Simulation summary

formula, symmetry, system, theory, remark, result
CaZrMn₄Si₄, P4/mmm, "Si-site Pb (Pb_Si) (site 2 of 2), 1 in 16", HSE, "doubtful: the average over energy may be far from the value at the Fermi level itself, and can even change the other way", spin polarisation near the Fermi level -25.11 %
Ga5AlN4P2, P3, "S substituting for N (next to 1 Al and 3 Ga), 1 in 12", HSE, -, calculated widest gap near the Fermi level 1.266 eV; calculated gap between filled and empty levels 0.000 eV
BaHfAsPO₈, Cm, -, GGA-PBEsol, -, formation energy -2.64 eV per atom
Ti8Mo4Ni3Rh, Pm-3m, -, MS-PBEl, doubtful: it includes the strain energy of another functional's geometry, formation energy -0.36 eV per atom
BaMgLaRuO₆, I4̄, "Ba-site Rb (Rb_Ba), 1 in 4", vdW-DF2, not the ground state, calculated gap between filled and empty levels 0.000 eV
Pb₅Se₄Te, I4/mmm, -, PET-OMat-S (machine-learned potential), -, formation energy -0.52 eV per atom
Pd6InBi2, -, "(10-10) film, about 13 Å thick (on the ordered crystal's own axes), with Ni for the outermost Pd", GGA-PBEsol, -, mean distance to the nearest neighbour 2.672 Å; height between the outermost atoms 11.12 Å; distance from a replaced site to the nearest atom of the rest of the film 2.595 Å
BaPdCuGa, R3m, "(112̄0)-oriented surface, 8.7 Å film", HSE, doubtful: it includes the strain energy of another functional's geometry, surface energy 0.79 J/m²